Computed values

r2SCAN+rVV10 run on tBuCOOH adsorbed on amorphous Al2O3 with 7.2 OH per nm², coverage 0.90 per nm², intact (remark: one small patch, and a learned potential made the glass; the surface is metastable, as it has a lower form) finished: slab deformation energy = 0.57 eV, adsorbate deformation energy = 0.19 eV, adsorbate-surface interaction energy E_int at the adsorbed geometry = -2.32 eV, dispersion component of the adsorption energy from the nonlocal correlation functional = -0.33 eV